Se vacancy with added H close to the interface between amorphous Al₂O₃ and the underlying monolayer WSe₂, 1.6 Å into the monolayer WSe2 from interface 1 / HISS (remark: one site in one model; one charge is only metastable; includes a wider rearrangement of the stack; the same calculation in HSE06 missed its lab check) / thermodynamic charge transition level ε(-1/-2) relative to the valence band maximum of monolayer WSe₂: 1.95 eV
interstitial O atom close to the interface of amorphous HfO₂ with single-layer WSe₂, 0.1 Å into the monolayer WSe2 from interface 1, bonded to 1 Hf + 1 Se at charge 0, bonded to 3 Hf at charge -2 / r2SCAN+rVV10 (remark: one site in one model; a metastable level in HSE06; includes a wider rearrangement of the stack; not converged with the cell's size; the same calculation in HSE06 missed its lab check) / thermodynamic charge transition level ε(0/-1) relative to the valence band maximum of monolayer WSe₂: 0.38 eV